transition-state theory on r²SCAN+rVV10 (no better than guessing on published processes) gives the initial uptake of tricarbonyl(trimethylenemethane)ruthenium with no inhibitor on bare molybdenum(110) versus amorphous SiO2, OH coverage 4.1 nm⁻² (precursor pressure of 10 Pa) (remark: this method missed its lab check on sticking probabilities; first steps on ideal surfaces, not a film's selectivity; one patch of a glass that a learned potential made; the limits are for a further step that takes 1 s or no time; the reference surface relaxed to a lower form; the slab has a lower form; this approach missed its lab check on selectivity; uptake on Mo(110) may be too high) a log10 uptake-rate ratio, Mo(110) over SiO2, at 250 °C (lower bound) of 7.3, a log10 uptake-rate ratio, Mo(110) over SiO2, at 350 °C (lower bound) of 7.0, a maximum log10 ratio of uptake rates, Mo(110) over SiO2, at 250 °C (upper bound) of 8.8 and a maximum log10 ratio of uptake rates, Mo(110) over SiO2, at 350 °C (upper bound) of 10.3.